DFT results

Ga<sub>2</sub>O<sub>3</sub> in the amorphous phase, Ga atom (bonded to 4 O; 3.73 Å from the defect) at interstitial H (charge +1; as a hydroxyl; nearest metals Ga at 2.4 Å, Ga at 2.5 Å, Ga at 2.6 Å, Ga at 2.7 Å and Ga at 3.2 Å) | HSE06 on r2SCAN geometries (remark: such values missed their lab check; a learned potential made the glass) | quadrupole interaction constant C_Q of the ⁷¹Ga nucleus -16.4 MHz
CH<sub>3</sub>CH<sub>2</sub>CH<sub>2</sub>C(ads) → CH<sub>3</sub>CH<sub>2</sub>CHC(ads) + H(ads) on the Ir(211) surface | harmonic transition-state theory on rev-vdW-DF2 (remark: this method missed its lab check on barriers) | log10 of the forward rate coefficient in s⁻¹ at 200 °C 9.2 | log10 of the forward rate coefficient in s⁻¹ at 300 °C 9.9 | log10 of the forward rate coefficient in s⁻¹ at 400 °C 10.4 | base-10 logarithm of the per-site reverse rate constant in s⁻¹ at 300 °C and unit coverages 6.0
hydroxylated (101) face of α-cristobalite SiO<sub>2</sub> with 4.9 OH nm⁻² present as single silanols, band of the antisymmetric Mo-Cl stretch of Cl bonded to Mo (one mode per cell) at the reacting site before the step O-MoCl4* + H2O → O-MoCl3(OH)* + HCl (earlier: MoCl5 binds at O-H and loses Cl as HCl), 1.6 nm² supercell | PBEsol | mean bond distance of the stretching bonds 2.236 Å
gaseous Ru(CO)4(CNMe), CNMe: methyl isocyanide | PBE0-D3(BJ) | shortest Ru-C bond in the coordination sphere of the central atom 1.934 Å | upper end of the range of central Ru to ligand C distances 1.992 Å | q<sub>IAO</sub> of the central Ru 0.53 e | atoms-in-molecules (AIM) charge of the central Ru atom 0.73 e
InGaZnO<sub>4</sub> (amorphous, low density, 4.75 g/cm³), O atom (bonded to 2 Ga and 1 Zn; 3.34 Å from the defect) at interstitial H (charge -1; as H on metal; nearest metals Zn at 1.6 Å, Zn at 1.7 Å, Ga at 3.7 Å, In at 3.8 Å and Zn at 3.9 Å) | r²SCAN (remark: not checked against measurements; a learned potential made the glass; usually not the lowest form at this charge; includes a lasting rearrangement of the glass; without the cell's charged background, about 0.2 eV higher per unit of positive charge; with the core hole its sign may differ) | initial-state chemical shift of the O 1s binding energy from its mean in the defect-free film 0.27 eV | ΔE<sub>B</sub>(O 1s, initial state) with respect to the same site in the defect-free cell 0.33 eV
CF on hydroxylated monoclinic ZrO<sub>2</sub>(-111) with 4.5 bridging OH per nm², intact molecule, surface coverage 0.75 nm^-2 | r2SCAN+rVV10 (remark: at best metastable, as a reacted form is lower in r2SCAN+rVV10; a bond of the surface opens) | adsorbate charge state from Bader charge analysis (net charge, electron gain negative) 0.06 e | adsorption-induced vacuum level shift 0.50 eV | adsorbate spin magnetic moment from Hirshfeld partitioning (absolute value) 0.46 μ_B
AlN(10-10), with one NH2 on each top Al and one H on each top N, after replacing 1.1 NH2 per nm² by F, surface unit cell of 0.93 nm² | r2SCAN+rVV10 | ⟨q<sub>Bader</sub>⟩ before modification, surface Al sites taking up 1 added F 2.51 e | avg. Bader partial charge, surface Al carrying 1 added F, after modification 2.53 e | starting mean length of the surviving Al–N back bonds at surface Al to which 1 added F will be bonded 1.898 Å | mean bond distance from surface Al carrying 1 added F to its back-bonded N neighbors, intact bonds, after modification 1.876 Å
Mo((CH<sub>3</sub>)<sub>3</sub>CN) on the Mo(111) surface | RPBE//rev-vdW-DF2 (remark: the same calculation in rev-vdW-DF2 missed its lab check) | energy of formation from Mo(s), CH<sub>4</sub>(g), NH<sub>3</sub>(g) and H<sub>2</sub>(g) 3.15 eV
a-In-Ga-Zn-O (In:Ga:Zn = 5:1:3) containing an O_i defect, at a site where it rests at charge 0 as a peroxide ion, with O bonded to Ga at 2.03 Å, Zn at 2.14 Å, In at 2.37 Å, and O bonded to Zn at 2.13 Å, Zn at 2.21 Å, In at 2.31 Å | HSE06 (remark: a learned potential made the glass; not checked against measurements, and a related check on crystals missed; a single hole may be bound too weakly; one site in one model) | effective Hubbard correlation energy U of the defect -0.59 eV
an isolated pair of neutral Pd and La atoms, lowest electronic state found, head-on collision, by centre-of-mass energy | scalar-relativistic ωB97M-V (remark: not checked against measurements) | minimum internuclear distance at a collision energy of 1 eV 1.855 Å | minimum internuclear distance at a collision energy of 3 eV 1.780 Å | minimum internuclear distance at a collision energy of 10 eV 1.633 Å | minimum internuclear distance at a collision energy of 30 eV 1.440 Å | minimum internuclear distance at a collision energy of 100 eV 1.197 Å | minimum internuclear distance at a collision energy of 300 eV 0.973 Å
clean TiN(100) vs. amorphous Si<sub>3</sub>N<sub>4</sub> (4.3 NH<sub>2</sub>/nm², 4.3 NH/nm²), initial uptake of RuO4 after the inhibitor butanethiol (100 Pa; a full layer wherever it stays), partial pressure of the precursor: 10 Pa | transition-state theory on optB88-vdW//r2SCAN+rVV10 (no better than guessing on published processes) (remark: r2SCAN+rVV10 missed its lab check on sticking probabilities; first steps on ideal surfaces, not a film's selectivity; one patch of a glass that a learned potential made; the slab has a lower form; this approach missed its lab check on selectivity; uptake on TiN(100) is rough) | decades of uptake selectivity, TiN(100) over Si<sub>3</sub>N<sub>4</sub>, at 150 °C -4.2 | decades of uptake selectivity, TiN(100) over Si<sub>3</sub>N<sub>4</sub>, at 250 °C -3.1
the reaction SiBrI* → SiI* + Br* on Si-terminated hexagonal MoSi2(10-11) | optB88-vdW//rev-vdW-DF2 (remark: the same calculation in rev-vdW-DF2 missed its lab check; the surface itself rearranges) | activation energy from the adsorbed reactant 0.28 eV
silicon (100)-(2×1) surface whose dimers each carry one NH<sub>2</sub> and one H, with NH<sub>2</sub> always on the same side of the row, etch step (*Si)2(*SiH)Si(NH2) + HF(g) + H2O(g) → (*Si)2SiF(NH2) + *SiH2 + H2O(g) (HF breaking the Si-Si dimer bond, with H2O as the proton's relay), 1.18 nm² supercell | transition-state theory on rev-vdW-DF2//r2SCAN+rVV10 (remark: r2SCAN+rVV10 missed its lab check on barriers) | log10(k/s⁻¹) for barrier crossing from the adsorbed state at 25 °C -17.7 | log10(k/s⁻¹) for barrier crossing from the adsorbed state at 250 °C -4.8 | log10(k/s⁻¹) for barrier crossing from the adsorbed state at 600 °C 2.0
monoclinic hafnium dioxide (P2<sub>1</sub>/c), Hg at the Hf position, total magnetization (μB): 0 for q = 0, 1 for q = -1 | HISS (remark: a lower electronic state was found; the carrier changes its orbital on the way; one vibration describes it poorly; such barriers missed their lab check, and real ones can be far lower) | Marcus activation energy for electron capture by the defect in charge state 0 0.09 eV
bare (0001) face of ruthenium, H2 adsorbed on a full inhibitor layer of aniline (bound by aniline → C6H6N* + ½ H2; 1.9 per nm²), 1.57 nm² surface unit cell | transition-state theory on optB88-vdW//r2SCAN+rVV10 (remark: r2SCAN+rVV10 missed its lab check on layers' densities and losses) | Arrhenius activation energy of molecular desorption at 250 °C 0.24 eV | log10 of the molecular desorption rate constant in s⁻¹ at 150 °C 12.2 | log10 of the molecular desorption rate constant in s⁻¹ at 250 °C 12.8
amorphous Si<sub>3</sub>N<sub>4</sub> slab terminated by NH<sub>2</sub> (4.3 nm⁻²) and NH (4.3 nm⁻²), surface N atom (bonded to H and 2 Si, and to Al of the adsorbate; 0.9 Å below the adsorbate-free surface's top heavy atom) beside intact adsorbed AlMe2Cl, adsorbed at an areal density of 0.86/nm² | r2SCAN ΔSCF on r2SCAN+rVV10 geometries (remark: its lab check passed, but had no case like this; one small patch, and a learned potential made the glass; the surface is metastable, as it has a lower form) | N 1s BE (vs. E<sub>vac</sub> of the adsorbate-free surface, one-point calibration to experiment) 402.22 eV | N 1s CLS relative to the substrate component 1.20 eV | initial-state term of ΔE<sub>B</sub>(N 1s) relative to the substrate line 1.00 eV | final-state contribution to the N 1s core-level shift relative to the substrate peak 0.20 eV
wurtzite zinc(II) oxide (P6<sub>3</sub>mc), Se at the O position, charge +1, spin 1/2, about C1 symmetry, nucleus: O with 4 Zn at 1.95 to 1.99 Å, 3.27 Å from the atom with the most spin | HSE06 | smallest-magnitude principal value of the ¹⁷O hyperfine tensor -2.08 MHz | ¹⁷O HFC principal value A<sub>ii</sub> (second largest in magnitude) -2.21 MHz | principal component of A(¹⁷O) with the largest absolute value -35.4 MHz | A<sub>iso</sub>^core(¹⁷O) 9.63 MHz
reaction Ti(N(CH3)2)2Cl* + Al(CH3)3Cl* → Ti(N(CH3)2)2(CH3)Cl* + Al(CH3)2Cl* on Al-terminated γ-TiAl(110) | harmonic transition-state theory on optB88-vdW//rev-vdW-DF2 (remark: the same calculation in rev-vdW-DF2 missed its lab check on barriers; a lower minimum lies just before the saddle; only an estimate, as no saddle converged) | log10(k<sub>f</sub>/s⁻¹) at 200 °C, per site at unit coverages -3.6 | log10(k<sub>f</sub>/s⁻¹) at 300 °C, per site at unit coverages -0.8 | log10(k<sub>f</sub>/s⁻¹) at 400 °C, per site at unit coverages 1.1
gallium(III) arsenide (F-43m), Ge_Ga at the (111) intrinsic stacking fault, charge state +1 | HSE06 on r2SCAN geometries (VASP) (remark: not checked against measurements; uncertain by about 0.005 eV from the potential step across the fault) | dopant segregation energy at the site closest to the fault plane, taken from the side of the polar fault with the lower dopant energy, negative values meaning segregation is favored -0.004 eV
non-crystalline In-Zn oxide of metal composition In:Zn = 1:3, Zn atom (bonded to 4 O; 3.36 Å from the defect) at an O vacancy holding two H (charge 0; as two H on metals; the missing O was bonded to 1 In and 3 Zn; nearest metals Zn at 1.9 Å, Zn at 2.1 Å, Zn at 2.2 Å, In at 2.3 Å and Zn at 3.0 Å) | HSE06 on r2SCAN geometries (remark: such values missed their lab check; a learned potential made the glass) | zinc-67 quadrupolar coupling C_Q 19.8 MHz
Al(N(CH3)2)2 adsorbed on Al-terminated θ-CuAl2(001) precovered with 13.7 O per nm², 1.46 nm² surface supercell | r2SCAN+rVV10//rev-vdW-DF2 (remark: the same calculation in rev-vdW-DF2 missed its lab check on clean surfaces; the surface itself rearranges; the layer rearranges into a higher form than its reference, and a lower one may exist; the layer has a lower arrangement that the search missed; may include a further rebuilding of the surface) | energy of formation from Al(s), CH<sub>4</sub>(g), NH<sub>3</sub>(g) and H<sub>2</sub>(g) -0.14 eV | shift in adsorption energy vs. the clean surface (positive if weaker) -2.12 eV
clean α-Al<sub>2</sub>O<sub>3</sub>(0001) surface, reaction Al(CF3COO)3* + 3 H* (on O) → Al vacancy holding 3 H + Al(CF3COO)3(g) at a top Al atom (originally bonded to 3 O), surface unit cell of 1.37 nm² | ωB97M-V//r2SCAN+rVV10 (remark: not checked against measurements; a state may be metastable) | energy cost of releasing the etch product from the surface into the gas phase 6.18 eV
interstitial H near the interface of nitrided SiO2 on the polar faces of 4H-SiC, 1.9 Å into the amorphous SiO2 from interface 1, the Si face, (0001), of 4H-SiC against nitrided SiO2, bonded to 1 N at charge +1, bonded to 1 Si at charge -1 | HSE06 (remark: one site in one model; this method missed its lab check) | position of the +1/-1 charge transition level relative to the valence-band maximum of 4H-SiC 2.30 eV | thermodynamic charge-transition level ε(+1/-1) below the conduction-band minimum of 4H-SiC 0.84 eV | (+1/-1) charge transition level above the a-SiO<sub>2</sub> VBM 4.84 eV | trap level (+1/-1) below E<sub>C</sub> of a-SiO<sub>2</sub> 2.63 eV
Nb (Im-3m), interstitial Si | r²SCAN (remark: not checked against measurements) | E<sub>sol</sub>(Si) vs. bulk Si 1.32 eV
CH<sub>3</sub>N(ads) → CH<sub>3</sub>(ads) + N(ads) on the Co(0001) surface | rev-vdW-DF2 (remark: not checked against measurements) | ΔE of reaction with adsorbates at infinite separation 0.12 eV
Cu native-oxide surrogate, Cu<sub>2</sub>O(100) with 5.6 bridging OH per square nanometer, bis(ethylcyclopentadienyl)ruthenium adsorbed on a full inhibitor layer of bis(dimethylamino)dimethylsilane (bound by SiMe2(NMe2)2 + H* → SiC4H12N* + C2H7N; 1.4 per nm²), 1.43 nm² surface unit cell | transition-state theory on HSE06-D3(BJ)//r2SCAN+rVV10 (remark: not checked against measurements; with estimated vibrations) | Arrhenius activation energy of molecular desorption at 250 °C 0.81 eV | log10 of the molecular desorption rate constant in s⁻¹ at 150 °C 8.5 | log10 of the molecular desorption rate constant in s⁻¹ at 250 °C 10.4 | log10 of the molecular desorption rate constant in s⁻¹ at 350 °C 11.6
CaPdSn (Pnma), r2SCAN-optimized geometry with lattice parameters b < a < c | LAK + Boltzmann transport with a constant mean free path (remark: the same calculation in r2SCAN missed its lab check) | n<sub>H</sub>(295 K) from the magnitude of the mean Hall coefficient 3.05 ×10²² cm⁻³ | carrier Hall mobility normalised to a mean free path of 1 nm at 295 K 1.02 cm²/Vs
gas-phase electron-impact dissociative ionization AsO<sub>2</sub>(OH) + e⁻ → OH⁺ + AsO<sub>2</sub> + 2e⁻ | PBE0-D3(BJ)//ωB97X-D3(BJ) (remark: not checked against measurements) | thermochemical threshold E<sub>th</sub>(0 K) 16.02 eV
Si<sub>0.5</sub>Ge<sub>0.5</sub>(100)-(2×1), with one F on each dimer atom, etch step (*Ge)(*Si)SiF2 + HF(g) → (*Si)SiF3 + *GeH (HF breaking the Si-Ge back bond; once the site has reacted with 1 F2), initial coordination shell of one Si at the site: 2 F at 1.59 and 1.59 Å, 1 Si at 2.34 Å, 1 Ge at 2.38 Å, supercell area 1.22 nm² | transition-state theory on r2SCAN+rVV10 (remark: this method missed its lab check on barriers; one random arrangement of the alloy) | log10 of the rate of passing over the activation barrier in s⁻¹ per available site, gas reactant at 1 Torr, 25 °C -11.6 | log10 of the rate of passing over the activation barrier in s⁻¹ per available site, gas reactant at 1 Torr, 250 °C -5.7 | log10 of the rate of passing over the activation barrier in s⁻¹ per available site, gas reactant at 1 Torr, 600 °C -2.4 | log10(k/s⁻¹) from the adsorbed state at 25 °C -10.1 | log10(k/s⁻¹) from the adsorbed state at 250 °C -0.6 | log10(k/s⁻¹) from the adsorbed state at 600 °C 4.4
a-BN (sp²), one Ar atom | PBE0-D3(BJ) on r2SCAN+rVV10 geometries (remark: not checked against measurements; the glass is a bond-switching model; in some cells counted from a lower form of the glass, or one of the path's saddles is unconfirmed, so the barrier may be too low) | median permeation activation energy E<sub>P</sub> (5 cells, maximum along the most favorable pathway through the glass, measured from the free gas) 3.27 eV | diffusion energy barrier ΔE<sub>diff</sub> (top of the easiest pathway through the glass, with the lowest-energy site as zero), median value for 5 cells 3.47 eV
hydrogenated amorphous silicon carbide (SiC:H) with 42% H (modelled as Si40C44H60), one NO molecule, at one cell's bottleneck, centred 1.58 Å from the nearest atom of the undisturbed glass, closest contact N to H 1.41 Å, at the transition state | r2SCAN+rVV10 (remark: the glass is a bond-switching model; the search can miss sites where the gas takes an electron or reacts; for the intact gas, which may also react with the glass; what the saddle joins is unconfirmed; the gas is partly an ion, which semilocal DFT favours; the top is approximate, as no saddle converged) | net AIM charge on the molecule -0.34 e | guest-to-free-molecule spin moment ratio 0.99 | bond distance within the molecule 1.202 Å | displacement of the most displaced atom of the amorphous host 1.29 Å | ΔE<sub>strain</sub> of the amorphous host 0.39 eV
the reaction SiH3N(CH3)2* → SiH2N(CH3)2* + H* on Ni-terminated δ-Ni2Si(100) (axes b < a < c) precovered with 1.3 iPr-amd per nm², 1.57 nm² cell, iPr-amd: N,N'-diisopropylacetamidinate | r2SCAN+rVV10//rev-vdW-DF2 (remark: the same calculation in rev-vdW-DF2 missed its lab check on clean surfaces' barriers; the layer rearranges into a higher form than its reference, and a lower one may exist) | transition-state level on the energy profile, with the gas-phase reactant as zero -1.82 eV